NaMnBr2Cl (space group Cmcm) was studied in r²SCAN+U+rVV10 shifted to the HSE06 gap, where its refractive index along the a axis at 589 nm equals 1.93, its index of refraction along b at a wavelength of 589 nm equals 1.91 and its n_c(589 nm) equals 1.88.
Within r²SCAN shifted to the HSE06 gap, Li7CrN4 (space group P42/nmc) is found to have an ordinary index n_o at 589 nm (E ⊥ c) of 2.30 and a n_c(589 nm) of 2.33.
Within r²SCAN shifted to the HSE06 gap, HoScS3 (space group Pnma) is found to have a refractive index along the a axis at 589 nm of 2.84, an index of refraction along b at a wavelength of 589 nm of 2.75 and a n_c(589 nm) of 2.76.
Ba4GdSbO8 (space group Cmmm) was studied in r²SCAN shifted to the HSE06 gap, where its refractive index along the a axis at 589 nm equals 1.94, its index of refraction along b at a wavelength of 589 nm equals 1.98 and its n_c(589 nm) equals 1.94.